## low-cristobalite SiO2(101) (single-silanol coverage: 4.9 nm⁻²), band of the C-C stretch of CH3 bonded to C (mixed with the symmetric N-C stretch of CH2 bonded to C and N; rock of CH3 bonded to C; the higher in wavenumber of 2 such; 5 modes per cell) at the reacting site after the step O-H* + Hf(NEt2)4 → O-Hf(NEt2)3* + HNEt2, 1.6 nm² cell
GGA-PBEsol results
remark: not checked against measurements; the product may have lower forms
out-of-plane IR intensity per cell: 93 km/mol